Calculated properties

* Bi3GaO6 (space group Cmc21): r²SCAN mass per unit volume 8.56 g/cm^3, E_hull (compound itself excluded from the hull) 58 meV per atom, atomization energy per atom 4.11 eV per atom
* ThCr2Si2-type BaRu2As2 (space group I4/mmm): r²SCAN mass per unit volume 7.56 g/cm^3, E_hull (compound itself excluded from the hull) -157 meV per atom, atomization energy per atom 4.89 eV per atom, electronic DOS g(EF) 0.34 per eV per atom
* CsNbWO5F2 (space group Pmm2): r2SCAN+rVV10 mass per unit volume 5.67 g/cm^3, atomization energy per atom 6.02 eV per atom
* Hf7SnO (space group P3m1): r²SCAN mass per unit volume 12.93 g/cm^3, E_hull (compound itself excluded from the hull) 87 meV per atom, atomization energy per atom 6.34 eV per atom, electronic DOS g(EF) 0.69 per eV per atom
* rock-salt LaN (space group Fm-3m), no spin: r²SCAN mass per unit volume 6.80 g/cm^3, atomization energy per atom 5.88 eV per atom; vs experiment: LaN (Fm-3m): density = 6.85 g/cm³, cohesive energy = 1205 kJ/mol, or 6.244 eV per atom (heats of formation)
* Ba2NdTaO6 (space group C2/m): r²SCAN mass per unit volume 7.28 g/cm^3, E_hull (compound itself excluded from the hull) -45 meV per atom
* Li2Ba2SrCaSi2N6 (space group Cc): r²SCAN mass per unit volume 4.26 g/cm^3, atomization energy per atom 4.61 eV per atom
* HfGe4O10 (space group Pbcn): r²SCAN mass per unit volume 7.25 g/cm^3, E_hull (compound itself excluded from the hull) 36 meV per atom, atomization energy per atom 5.51 eV per atom
* FeO (space group C2/m): r²SCAN mass per unit volume 6.13 g/cm^3, atomization energy per atom 4.97 eV per atom; vs experiment: FeO (Fm-3m): density = 5.8 g/cm³ (293 K), cohesive energy = 933 kJ/mol (internal energy at 298 K, from thermochemical data)
* Ti2RuPd2 (space group I4/mmm): r²SCAN mass per unit volume 9.12 g/cm^3, E_hull (compound itself excluded from the hull) 31 meV per atom, atomization energy per atom 5.46 eV per atom, electronic DOS g(EF) 0.42 per eV per atom
* Y4N3F3 (space group I213): r²SCAN mass per unit volume 4.71 g/cm^3, E_hull (compound itself excluded from the hull) 189 meV per atom, atomization energy per atom 6.12 eV per atom
* Cs6Pb5InBr18 (space group P1): r2SCAN+rVV10 mass per unit volume 4.82 g/cm^3, E_hull (compound itself excluded from the hull) 32 meV per atom, atomization energy per atom 3.10 eV per atom
* K8Tl3Ta2O6F9 (space group I4/mmm): r²SCAN mass per unit volume 5.10 g/cm^3, atomization energy per atom 4.60 eV per atom
* Ti3SnO (space group Cmcm): r²SCAN mass per unit volume 6.24 g/cm^3, E_hull (compound itself excluded from the hull) 59 meV per atom, atomization energy per atom 5.34 eV per atom, electronic DOS g(EF) 0.69 per eV per atom
* RaNbO3 (space group P63/mmc): r2SCAN+rVV10 mass per unit volume 8.38 g/cm^3, E_hull (compound itself excluded from the hull) 25 meV per atom, atomization energy per atom 6.47 eV per atom, electronic DOS g(EF) 0.23 per eV per atom
* BaMgO2 (space group P3121): r²SCAN mass per unit volume 4.74 g/cm^3, E_hull (compound itself excluded from the hull) 55 meV per atom, atomization energy per atom 5.17 eV per atom